Computed values

Q: What does a mean-field microkinetic model on rev-vdW-DF2 (worse than guessing on published processes) give for thermal ALD of Mo on Mo(110) from MoOCl3, then HI, then H2 (doses: 10 Pa for 2 s then 100 Pa for 10 s then 100 Pa for 10 s, with 5 s purges) (remark: this model missed its lab check; saturation is unsure, as dense layers rebuild the surface; by-products leave only because the model's crowding weakens their binding; self-limited growth; growth that counts as self-limited may still rise with the dose)?
A: The net number of Mo atoms deposited per unit area per cycle at 300 °C is 0.91 atoms/nm² and the net number of Mo atoms deposited per unit area per cycle at 400 °C is 1.0 atoms/nm².

Task: estimate the a mean-field microkinetic model on rev-vdW-DF2 (worse than guessing on published processes) result for thermal ALD of Mo3Si on Si-terminated Mo3Si(110) from Mo((CH3)3CN)2(N(CH3)2)2, then SiH4, then H2 (doses: 10 Pa for 2 s then 100 Pa for 10 s then 100 Pa for 10 s, with 5 s purges) (remark: this model missed its lab check; growth from the precursor alone may be false; the model has no sink for the precursor's carbon, so any that stays limits growth; saturation is unsure, as dense layers rebuild the surface; no growth of Mo3Si, with solid Si3N4 favoured; that may be false, as this functional puts deposition too far uphill).
Answer: net number of Mo atoms deposited per unit area per cycle at 100 °C 0.00 atoms/nm², net number of Si atoms deposited per unit area per cycle at 100 °C 0.00 atoms/nm², net number of Mo atoms deposited per unit area per cycle at 200 °C 0.027 atoms/nm² and net number of Si atoms deposited per unit area per cycle at 200 °C 0.053 atoms/nm²

Q: What does a mean-field microkinetic model on r2SCAN+rVV10//rev-vdW-DF2 (worse than guessing on published processes) give for the thermal ALD cycle Mo(PF₃)₆ → purge → SiHCl₃ → purge → H₂ → purge for MoSi₂ on Si-terminated MoSi₂(112) of the tetragonal phase (doses: 10 Pa for 2 s then 100 Pa for 10 s then 100 Pa for 10 s, with 5 s purges) (remark: this model missed its lab check; no growth of MoSi2; that may be false, as this functional puts deposition too far uphill)?
A: The net number of Mo atoms deposited per unit area per cycle at 400 °C is 0.00 atoms/nm² and the net number of Si atoms deposited per unit area per cycle at 400 °C is 0.00 atoms/nm².